Computed values

Nb2Mn3Rh (space group P6_3/mmc), neutral manganese monovacancy, 36-atom supercell, elemental reference states
functional: r2SCAN+rVV10
energy of formation: 2.27 eV

Pt3Pd7 (space group C2/m), (100) surface plane, film thickness 13.7 Å
functional: HSEsol
density of states within about 0.2 eV of the Fermi energy: 1.121 states/eV per atom

BaSrTe2 (space group P4/mmm)
functional: r2SCAN
volume per atom: 41.1 Å3/atom

Ta2V (space group P4/mmm)
functional: PBEsol
compression modulus: 202 GPa

Sc5Ag4In (space group P4/mmm), (110) surface, 7.2 Å film
functional: r2SCAN
average nearest-neighbor distance: 2.892 Å
slab thickness between the outermost nuclei: 5.311 Å
closest atom–atom distance: 2.784 Å

Ca4ZnAl (space group P4/mmm), (110) surface plane, film thickness 5.2 Å
functional: MACE-MPA-0 (machine-learned potential)
E_surf: 0.53 J/m^2

ZrSnTe4 (space group Imma), neutral tin-on-tellurium antisite defect (next to 1 Sn and 2 Zr), 24-atom supercell, elemental reference states
functional: r2SCAN-L
remark: doubtful: it includes the strain energy of another functional's geometry
energy of formation: 0.79 eV

Ca2CdSb2 (space group Pnma), (010) surface plane, film thickness 4.6 Å
functional: HISS+SOC
calculated smallest direct gap: 1.458 eV